* 3C-SiC (space group F-43m), interstitial P, charge +1, no free-carrier scattering, 1e20 defects/cm³: r2SCAN + T-matrix and Boltzmann transport (remark: this method missed its lab check on dopants that give free carriers; the defect's scattering is probably a little low; may not be converged in the phonon mesh) lattice thermal conductivity at 200 K 257 W/(m K), lattice thermal conductivity at 400 K 148 W/(m K), lattice thermal conductivity at 600 K 108 W/(m K)